- Ta4Nb3W (P4/mmm, #123): r²SCAN nearest-neighbour bond length d(Ta–W) 2.80 Å, nearest-neighbour bond length d(Ta–Nb) 2.85 Å
- Ca3YCo8P8 (P4/mmm): r²SCAN magnetisation μ0M 0.25 T, spin polarization at the Fermi level 14 %
- MnF5 (P21): r2SCAN+U+rVV10 average net Bader charge per Mn atom 2.35 e, average net Bader charge per F atom -0.47 e
- SrYZn10 (Pmmm): r²SCAN ε′(633 nm) -1.6, imaginary part of the dielectric function at 633 nm 26